First-principles data

Crystal; Symmetry; Case; Method; Result
BaTa2O6(0 1 0) surface; #55; differently terminated; r2SCAN meta-GGA; specific surface energy 1.38 J/m²
YPtGa; Pnma; -; r2SCAN meta-GGA; "G 35 GPa; E-modulus 95 GPa"
Zr3ZnN; #63; -; r2SCAN meta-GGA; "area-weighted mean surface energy from the Wulff construction 1.916 J/m²; percentage of total facet area from the dominant form in the equilibrium morphology 26 %; flatness of the minimum-surface-energy crystal shape 1.14; elongation of the crystal's equilibrium form 1; ECS sphericity 0.95; formation energy of a 5-nanometer particle -0.753 eV atom⁻¹"
Cd5TeS4; P3m1; -; r2SCAN+rVV10; "volumetric mass density 5.07 g/cm3; E_hull (compound itself excluded from the hull) 31 meV per atom; cohesive energy 2.85 eV atom⁻¹"
Mg8Cd8OTe3Se12(0 1 1) surface; #5; -; r2SCAN meta-GGA; specific surface energy 0.38 J/m²
ZrTaN3; #73; -; r2SCAN meta-GGA; magnetic moment per atom 0.00 Bohr magnetons per atom
Cu3Pb; #194; -; r2SCAN meta-GGA; B0 87 GPa
CeNb2N4; #63; -; r2SCAN meta-GGA; mean atomic volume 12.1 A^3/atom
Sr3AuZr4(AsO4)8; #1; -; GGA-PBEsol; "G 25 GPa; E-modulus 64 GPa"
Nb3SeI3Cl4(0001) surface; #156; -; band alignment in G0W0 (on r2SCAN's bands); "ionization energy (G0W0) 6.25 eV; EA (G0W0, most stable surface) 4.66 eV"
BiTa3O9; #62; -; a fit to the RPA's screening (on r2SCAN's bands); range-separation parameter of the model dielectric function 1.37 Å⁻¹
Ag2CdGeTe4; #82; -; r2SCAN meta-GGA; formation energy -0.21 eV atom⁻¹
Mg2Pd3Au; #65; -; r2SCAN+rVV10; mean atomic volume 15.6 A^3/atom
L12 HfIr3(1 1 0) surface; -; -; r2SCAN meta-GGA; electron work function 4.48 eV
Tb5Ni2Bi; I4/mcm; -; r2SCAN meta-GGA; "volumetric mass density 9.34 g/cm3; E_hull (compound itself excluded from the hull) 21 meV per atom; total density of states (TDOS) at EF 0.78 per eV per atom"
LaGeBi; Cmcm; -; r2SCAN meta-GGA; magnetic moment per atom 0.00 Bohr magnetons per atom